{"compound": "2H-AlN", "system": "N-Y pair (N(i)–Y(Al)), charge +1, spin 1, about C1 symmetry, nucleus: N with 1 N at 1.25 Å, 2 Al at 1.88 to 1.95 Å and 1 Y at 2.39 Å, part of the defect, 1.25 Å from the atom with the most spin", "method": "HSE", "a_iso(¹⁴N) [MHz]": 7.86, "¹⁴N anisotropic hyperfine constant b (A∥ = a + 2b) [MHz]": -9.60, "¹⁴N quadrupole coupling constant e²qQ/h [MHz]": 1.08, "ηQ": 0.67, "net spin within the atom's Voronoi cell [electrons]": 0.685, "local s-channel spin population (PAW-sphere projection) [electrons]": 0.013}